- Ir(111)-(2×2) with 0.25 ML of O in fcc sites, surface Ir atom (bonded to O and 9 Ir, and to Si of the adsorbate; 1.1 Å below the adsorbate-free surface's top heavy atom; one of 2 alike) beside reacted trisilylamine (split into H4NSi3 (on Ir and O) and 5 × H (on Ir)), at a coverage of 0.98/nm²: RPBE ΔSCF on r²SCAN+rVV10 geometries (remark: its lab check passed, but had no case like this; other products may be lower) Ir 4f7/2 core-level binding energy (CLBE, Fermi-level reference, aligned to one measured peak) 60.73 eV, Ir 4f7/2 core-level shift with respect to the substrate line -0.08 eV